Computed values

Si$_3$SrW$_5$ (Pmma, no. 51) was studied in r²SCAN, where its energy of formation equals -0.1 eV per atom.
Hf2VN4 (P63/mmc) was studied in r²SCAN, where its volume equals 12 Å³ per atom.
BiCu$_5$Y$_2$ (Cmcm, no. 63) was studied in r²SCAN, where its net moment equals 0.0 μB per atom.
CoInPdSc (100) (P4/nmm, no. 129) was studied in r²SCAN, where its work function equals 4.1 eV.